Q: What does LDA give for CsKMgSe2 (P-4m2)?
A: The elastic constant C33 is 50.34 GPa, the elastic constant C44 is 7.50 GPa, the Poisson's ratio (Hill average) is 0.347, the longitudinal speed of sound in a polycrystal is 3.355 km/s, the transverse speed of sound in a polycrystal is 1.623 km/s and the elastic Debye temperature is 170.9 K.